## Ga5P2As3 (space group Imm2)
r2SCAN results
volume: 21.7 Å³/atom

## 8H-SiC
DD-r2SCANH results
computed band gap: 2.98 eV
measured: band gap = 2.86 eV (8H, indirect, exciton gap)

## ZrMn2B4 (space group Imm2)
PBEsol results
remark: doubtful: it relaxed to a cell whose proportions differ from the given one's by over 8%
volume: 9.2 Å³/atom

## Li2Ni3Si (space group R-3m)
HSE06 results
density of states within about 0.2 eV of the Fermi level: 0.272 states/eV per atom
shear modulus (Hill average): 60.92 GPa
Young's modulus (Hill average): 155.3 GPa
elastic constant C11: 192.5 GPa
elastic constant C12: 64.71 GPa
elastic constant C13: 74.86 GPa

## CrIr (space group P4/mmm)
LAK results
computed band gap: 0.00 eV

## Ti2AlAg (space group P4/mmm)
HSE06 results
volume: 16.4 Å³/atom

## RbBrCl2 (space group R-3m)
HSE06 results
remark: without LO-TO splitting
highest zone-center phonon frequency: 282 cm-1

## CsTaOBr4 (space group C2)
r2SCAN results
density: 4.962 g/cm³
mean distance to the nearest neighbour: 2.486 Å
lattice constant a: 13.66 Å
lattice constant b: 3.967 Å
lattice constant c: 8.503 Å
β of the conventional cell: 109.4 °